| compound | space group | system | functional | remark | result |
|---|---|---|---|---|---|
| Al4NiPtRu2 | #123 | (110) slab, slab thickness = 10.6 Å | r2SCAN+rVV10 | - | work function 4.98 eV |
| CrAu8 | I4/mmm | - | DFT-r2SCAN | - | density of states within about 0.2 eV of the Fermi level 0.299 states/eV per atom; spin polarisation near the Fermi level -11.45 %; largest spin moment on one atom 3.983 μB |
| NiPd5 | #123 | (101) slab, slab thickness = 5.3 Å | DFT-HSE06 | doubtful: it includes the strain energy of another functional's geometry | surface energy 1.61 J/m2 |
| GaMg2 | #189 | (10-10) slab, slab thickness = 14.0 Å | vdW-DF2 | doubtful: it includes the strain energy of another functional's geometry | surface energy 0.49 J/m2 |
| AlHf3CN | #164 | neutral hafnium self-interstitial, supercell of 48 atoms | DFT-PBEsol | - | density of states within about 0.4 eV of the Fermi level 0.355 states/eV per atom |
| NaRaIrH6 | F-43m | (110) surface, 5.6 Å film | DFT-r2SCAN | - | electron affinity 0.88 eV |
| CuAcF6 | #166 | (11-20) slab, slab thickness = 3.6 Å | DFT-PBEsol | - | surface energy 0.40 J/m2 |
| CuTaGe2 | #129 | - | DFT-HSE06 | - | density of states within about 0.4 eV of the Fermi level 0.207 states/eV per atom |
| NiPdLa4 | #124 | - | DFT-PBEsol | - | volume 26.5 Å³/atom |
| antifluorite Mg2C | - | - | WC | - | Poisson's ratio (Hill average) 0.161; longitudinal speed of sound in a polycrystal 9.013 km/s; transverse speed of sound in a polycrystal 5.727 km/s; elastic Debye temperature 791.3 K |
| PbLiRbCl6 | #149 | (11-20) slab, slab thickness = 13.2 Å | DFT-PBEsol | - | ionization potential 6.64 eV |
| Ru2As3P | #6 | rhenium dopant on a ruthenium site (next to 5 As and 1 P), 1 of 8 replaced | DFT (LDA) | doubtful: it includes the strain energy of another functional's geometry | substitution energy 1.38 eV |
| Sn3Ag5Pd4 | #156 | indium dopant on a tin site (next to 6 Ag and 6 Sn), 1 of 12 replaced | DFT-PBEsol | - | substitution energy -0.18 eV |
| Mg2PN3 | #36 | yttrium dopant on a magnesium site, 1 of 16 replaced | r2SCAN+D3(BJ)-ATM | - | net spin moment of the cell 1 μB |
| Al3Cu2RhHf3 | #157 | silver dopant on a rhodium site, 1 of 6 replaced | DFT-HSE06 | - | density of states within about 0.4 eV of the Fermi level 0.434 states/eV per atom |
| Fe2Si | #164 | beryllium dopant on a silicon site, 1 of 12 replaced | PET-OMat-S (machine-learned potential) | - | substitution energy 0.88 eV |
| GaLi3Cs2O4 | #72 | sodium dopant on a lithium site (site 2 of 2), 1 of 12 replaced | vdW-DF-cx | doubtful: it includes the strain energy of another functional's geometry | substitution energy 1.12 eV |
| SnTa4C2As | #187 | neutral tin-on-arsenic antisite defect, supercell of 32 atoms | r2SCAN+SOC | - | density of states within about 0.4 eV of the Fermi level 0.368 states/eV per atom |
| AuLa3S6 | #2 | (110) slab, slab thickness = 3.6 Å | SevenNet-0 (machine-learned potential) | - | surface energy 0.43 J/m2 |
| SnCuPdSc | #216 | aluminum dopant on a tin site, 1 of 8 replaced | r2SCAN+rVV10 | - | substitution energy -0.16 eV |
| RuZr3O | #63 | (110) slab, slab thickness = 6.3 Å | HSE12 | doubtful: it includes the strain energy of another functional's geometry | surface energy 1.87 J/m2 |
| GaAl6BN8 | F-43m | - | DD-r2SCANH | - | computed widest gap near the Fermi level 5.249 eV; computed gap between filled and empty levels 5.249 eV |
| Ni2RuW2Si4 | #156 | (11-20) slab, slab thickness = 7.8 Å | r2SCAN+rVV10 | - | work function 4.72 eV |
| BiCu3Se4 | #121 | tin dopant on a bismuth site, 1 of 4 replaced | DFT-r2SCAN | - | substitution energy -0.89 eV |
| K2Ni4Te3Se | Amm2 | - | DFT (LDA) | doubtful: it includes the strain energy of another functional's geometry | energy of mixing from KNi2Te2 and KNi2Se2 in the I4/mmm structure 2.261 meV/atom |
| Bi5Sn2Ba4 | #2 | neutral oxygen in an interstitial position, supercell of 33 atoms | DFT-PBEsol | - | density of states within about 0.4 eV of the Fermi level 0.480 states/eV per atom |
| Ni5GeAs2 | #71 | (001) slab, slab thickness = 5.6 Å | HISS | - | work function 5.71 eV |
| Sn2ZrHf2S10 | #8 | - | SevenNet-0+D3(BJ) (machine-learned potential) | - | bulk modulus 37 GPa |
| Ti4P3 | #220 | neutral titanium vacancy, in the phosphorus-rich limit, using a cell of 28 atoms | DFT (LDA) | doubtful: it includes the strain energy of another functional's geometry | formation energy 0.35 eV |
| Al2Ti8CN5 | #164 | zinc dopant on an aluminum site, 16.7% Zn doping | DFT-PBEsol | - | density of states within about 0.4 eV of the Fermi level 0.376 states/eV per atom |
| AlCa2GeAs | #2 | neutral aluminum vacancy, 30-atom host supercell, chemical potentials taken from the elemental phases | DFT-HSE06 | doubtful: it includes the strain energy of another functional's geometry | formation energy 2.15 eV |
| Al2Cu4Rh4Nb3Ti3 | #42 | - | PET-OMAD-S (machine-learned potential) | - | transverse speed of sound in a polycrystal 2.414 km/s; elastic Debye temperature 332.1 K |